Calculated properties

| Compound | Symmetry | System | Theory | Remark | Result |
|---|---|---|---|---|---|
| Fe4Co3Ni | Pmm2 | - | EAM (force field) | - | G_VRH 39.33 GPa; polycrystalline Young's modulus (Hill) 108.3 GPa |
| HfGeO4 | Cmmm | - | MACE-MPA-0 (machine-learned potential) | - | G_VRH 104.3 GPa; polycrystalline Young's modulus (Hill) 265.4 GPa; Poisson's ratio (Voigt–Reuss–Hill average) 0.273; vL (polycrystal) 6.545 km s⁻¹; vt (polycrystal) 3.658 km s⁻¹; Debye characteristic temperature from elastic data 542.0 K |
| CoCu | Fd-3m | - | PET-OMat-S (machine-learned potential) | - | G_VRH 70.81 GPa; polycrystalline Young's modulus (Hill) 186.4 GPa; largest normal-mode wavenumber at the simulation cell's Brillouin-zone center 279.1 cm⁻¹; energy relative to the ordered R-3m structure -3.282 meV/atom; Poisson's ratio (Voigt–Reuss–Hill average) 0.316; vL (polycrystal) 5.413 km s⁻¹ |
| Al2NP | P-4m2 | on the lattice of Ga2NP | PBEsol | - | G_VRH 60.23 GPa; polycrystalline Young's modulus (Hill) 151.8 GPa; elastic modulus C11 180.5 GPa; elastic modulus C12 57.37 GPa; elastic modulus C13 81.98 GPa; elastic modulus C33 145.3 GPa |
| CdSb2 | Pna21 | - | PET-OMat-S (machine-learned potential) | - | G_VRH 14.26 GPa; polycrystalline Young's modulus (Hill) 36.94 GPa; Poisson's ratio (Voigt–Reuss–Hill average) 0.296; vL (polycrystal) 3.058 km s⁻¹; vt (polycrystal) 1.647 km s⁻¹; Debye characteristic temperature from elastic data 163.6 K |
| LaBiAl2O6 | Fm-3m | - | SevenNet-l3i5 (machine-learned potential) | - | G_VRH 107.0 GPa; polycrystalline Young's modulus (Hill) 270.6 GPa; elastic modulus C11 293.2 GPa; elastic modulus C12 140.5 GPa; elastic modulus C44 134.1 GPa; Poisson's ratio (Voigt–Reuss–Hill average) 0.264 |
| RuPdNi2Ge4 | Pm | - | PET-OMat-S (machine-learned potential) | - | G_VRH 45.35 GPa; polycrystalline Young's modulus (Hill) 122.4 GPa; Poisson's ratio (Voigt–Reuss–Hill average) 0.350; vL (polycrystal) 4.775 km s⁻¹; vt (polycrystal) 2.295 km s⁻¹; Debye characteristic temperature from elastic data 312.6 K |
| FePt2Au | P4/mmm | - | EAM (force field) | not the ground state | G_VRH 65.16 GPa; polycrystalline Young's modulus (Hill) 179.6 GPa; elastic modulus C11 299.1 GPa; elastic modulus C12 208.7 GPa; elastic modulus C13 220.4 GPa; elastic modulus C33 310.0 GPa |
| ordered SrZr0.5Hf0.5O3 | Pmm2 | - | SevenNet-0+D3(BJ) (machine-learned potential) | - | G_VRH 72.77 GPa; polycrystalline Young's modulus (Hill) 188.9 GPa |
| CaTiO2Se | P4/mmm | - | MACE-MPA-0 (machine-learned potential) | - | G_VRH 56.52 GPa; polycrystalline Young's modulus (Hill) 142.8 GPa; elastic modulus C11 278.8 GPa; elastic modulus C12 114.4 GPa; elastic modulus C13 23.80 GPa; elastic modulus C33 128.6 GPa |
| LaCu2Si | R-3m | - | PET-OMat-S (machine-learned potential) | - | G_VRH 36.80 GPa; polycrystalline Young's modulus (Hill) 96.48 GPa; elastic modulus C11 162.9 GPa; elastic modulus C12 62.76 GPa; elastic modulus C13 57.52 GPa; elastic modulus C33 104.4 GPa |
| GeTiO3 | Pm-3m | - | MACE-MPA-0 (machine-learned potential) | - | G_VRH 59.94 GPa; polycrystalline Young's modulus (Hill) 159.5 GPa; elastic modulus C11 271.9 GPa; elastic modulus C12 99.64 GPa; elastic modulus C44 46.85 GPa; Poisson's ratio (Voigt–Reuss–Hill average) 0.331 |
| CoNi2GeSi2 | Pm | - | PET-OMat-S (machine-learned potential) | - | G_VRH 61.05 GPa; polycrystalline Young's modulus (Hill) 163.3 GPa; Poisson's ratio (Voigt–Reuss–Hill average) 0.337; vL (polycrystal) 5.957 km s⁻¹; vt (polycrystal) 2.951 km s⁻¹; Debye characteristic temperature from elastic data 430.2 K |
| ordered Ga0.8Al0.2N | R-3m | - | PET-MAD-S 1.6 (machine-learned potential) | - | G_VRH 158.3 GPa; polycrystalline Young's modulus (Hill) 392.5 GPa; elastic modulus C11 518.6 GPa; elastic modulus C12 143.1 GPa; elastic modulus C13 91.83 GPa; elastic modulus C33 570.6 GPa |
| Sc3TiN4 | Pm-3m | on the lattice of YSc3N4 | SevenNet-0 (machine-learned potential) | - | G_VRH 80.56 GPa; polycrystalline Young's modulus (Hill) 201.5 GPa; elastic modulus C11 211.8 GPa; elastic modulus C12 96.19 GPa; elastic modulus C44 100.6 GPa |
| Ga2Al4SbAs5 | P3m1 | - | PBEsol | doubtful | G_VRH 28.35 GPa; polycrystalline Young's modulus (Hill) 74.33 GPa; elastic modulus C11 102.0 GPa; elastic modulus C12 60.79 GPa; elastic modulus C13 31.16 GPa; elastic modulus C33 139.5 GPa |